DFT results

| formula | space group | case | functional | result |
|---|---|---|---|---|
| AlRu | Pm-3m, no. 221 | suspended 0.82 nm diameter [100]-oriented nanowire, 12 atoms/cell, cell formula Al6Ru6 | r²SCAN | proportion of bulk bonds up to 3.1 Å long missing from the unrelaxed as-cut structure 31 %; fraction of undercoordinated atoms in the ideal bulk-cut structure 83 % |
| TaN | P-6m2, no. 187 | suspended 1.14 nm diameter [2-1-10]-oriented nanowire, 28 atoms/cell, cell formula Ta14N14 | r²SCAN | proportion of bulk bonds up to 2.67 Å long missing from the unrelaxed as-cut structure 19 %; fraction of undercoordinated atoms in the ideal bulk-cut structure 50 % |
| AlRh | Pm-3m, no. 221 | suspended 1.33 nm diameter [111]-oriented nanowire, 54 atoms/cell, cell formula Al27Rh27 | r²SCAN | proportion of bulk bonds up to 3.09 Å long missing from the unrelaxed as-cut structure 19 %; fraction of undercoordinated atoms in the ideal bulk-cut structure 56 % |
| VSi2 | P6222 | free-standing 0.46 nm diameter [2-1-10] nanowire, 6 atoms per repeat, as V2Si4 | r²SCAN | proportion of bulk bonds up to 2.99 Å long missing from the unrelaxed as-cut structure 53 %; fraction of undercoordinated atoms in the ideal bulk-cut structure 100 % |
| AlNi | Pm-3m, no. 221 | suspended 1.27 nm diameter [111]-oriented nanowire, 54 atoms/cell, cell formula Al27Ni27 | r²SCAN | proportion of bulk bonds up to 2.97 Å long missing from the unrelaxed as-cut structure 19 %; fraction of undercoordinated atoms in the ideal bulk-cut structure 56 % |
| Co | P63/mmc | free-standing 1.27 nm diameter [2-1-10] nanowire, 30 atoms per repeat | GGA-PBEsol | proportion of bulk bonds up to 2.92 Å long missing from the unrelaxed as-cut structure 17 %; fraction of undercoordinated atoms in the ideal bulk-cut structure 53 % |
| MoSi2 | I4/mmm | free-standing 0.58 nm diameter [110] nanowire, 9 atoms per repeat, as Mo3Si6 | r²SCAN | proportion of bulk bonds up to 3.13 Å long missing from the unrelaxed as-cut structure 47 %; fraction of undercoordinated atoms in the ideal bulk-cut structure 100 % |
| ScAl3 | Pm-3m, no. 221 | suspended 1.16 nm diameter [110]-oriented nanowire, 36 atoms/cell, cell formula Al27Sc9 | r²SCAN | proportion of bulk bonds up to 3.47 Å long missing from the unrelaxed as-cut structure 22 %; fraction of undercoordinated atoms in the ideal bulk-cut structure 67 % |
| TiSi | Pnma, no. 62 | suspended 0.85 nm diameter [010]-oriented nanowire, 14 atoms/cell, cell formula Ti7Si7 | r²SCAN | proportion of bulk bonds up to 3.08 Å long missing from the unrelaxed as-cut structure 29 %; fraction of undercoordinated atoms in the ideal bulk-cut structure 86 % |
| WC | P-6m2, no. 187 | suspended 0.43 nm diameter [2-1-10]-oriented nanowire, 4 atoms/cell, cell formula W2C2 | r²SCAN | proportion of bulk bonds up to 2.64 Å long missing from the unrelaxed as-cut structure 50 %; fraction of undercoordinated atoms in the ideal bulk-cut structure 100 % |
| IrAl | Pm-3m | free-standing 1.56 nm diameter [111] nanowire, 74 atoms per repeat, as Al37Ir37 | r²SCAN | proportion of bulk bonds up to 3.11 Å long missing from the unrelaxed as-cut structure 16 %; fraction of undercoordinated atoms in the ideal bulk-cut structure 49 % |
| Os | P63/mmc, no. 194 | suspended 1.23 nm diameter [2-1-10]-oriented nanowire, 23-atom repeat unit | r²SCAN | proportion of bulk bonds up to 3.21 Å long missing from the unrelaxed as-cut structure 20 %; fraction of undercoordinated atoms in the ideal bulk-cut structure 61 % |
| NbSi2 | P6222 | free-standing 0.84 nm diameter [2-1-10] nanowire, 18 atoms per repeat, as Nb6Si12 | r²SCAN | proportion of bulk bonds up to 3.14 Å long missing from the unrelaxed as-cut structure 33 %; fraction of undercoordinated atoms in the ideal bulk-cut structure 78 % |
| TaP | I41md, no. 109 | suspended 0.41 nm diameter [110]-oriented nanowire, 4 atoms/cell, cell formula Ta2P2 | r²SCAN | proportion of bulk bonds up to 3.03 Å long missing from the unrelaxed as-cut structure 50 %; fraction of undercoordinated atoms in the ideal bulk-cut structure 100 % |
| NiSi | Pnma, no. 62 | suspended 1.19 nm diameter [100]-oriented nanowire, 48 atoms/cell, cell formula Ni24Si24 | r²SCAN | proportion of bulk bonds up to 2.72 Å long missing from the unrelaxed as-cut structure 18 %; fraction of undercoordinated atoms in the ideal bulk-cut structure 56 % |
| PtSi | Pnma, no. 62 | suspended 1.03 nm diameter [010]-oriented nanowire, 20 atoms/cell, cell formula Pt10Si10 | r²SCAN | proportion of bulk bonds up to 2.9 Å long missing from the unrelaxed as-cut structure 24 %; fraction of undercoordinated atoms in the ideal bulk-cut structure 65 % |
| TiSi2 | Fddd, no. 70 | suspended 0.95 nm diameter [010]-oriented nanowire, bulk lattice parameters ordered a < b < c, periodic unit Ti14Si28 with 42 atoms | r²SCAN | proportion of bulk bonds up to 3.06 Å long missing from the unrelaxed as-cut structure 26 %; fraction of undercoordinated atoms in the ideal bulk-cut structure 71 % |
| Ru | P63/mmc, no. 194 | suspended 0.86 nm diameter [10-10]-oriented nanowire, 20-atom repeat unit | r²SCAN | proportion of bulk bonds up to 3.17 Å long missing from the unrelaxed as-cut structure 30 %; fraction of undercoordinated atoms in the ideal bulk-cut structure 80 % |
| Ta | Im-3m | free-standing 0.49 nm diameter [111] nanowire, 3 atoms per repeat | r²SCAN | proportion of bulk bonds up to 3.44 Å long missing from the unrelaxed as-cut structure 57 %; fraction of undercoordinated atoms in the ideal bulk-cut structure 100 % |
| Au | Fm-3m, no. 225 | suspended 0.47 nm diameter [100]-oriented nanowire, 4-atom repeat unit | r²SCAN | proportion of bulk bonds up to 3.5 Å long missing from the unrelaxed as-cut structure 58 %; fraction of undercoordinated atoms in the ideal bulk-cut structure 100 % |
| Ir | Fm-3m, no. 225 | suspended 0.44 nm diameter [111]-oriented nanowire, 7-atom repeat unit | r²SCAN | proportion of bulk bonds up to 3.27 Å long missing from the unrelaxed as-cut structure 57 %; fraction of undercoordinated atoms in the ideal bulk-cut structure 100 % |